Compound, Symmetry, Functional, Calculated Eg [eV]
CaC₂-I, "I4/mmm, no. 139", DFT (PBEsol), 1.02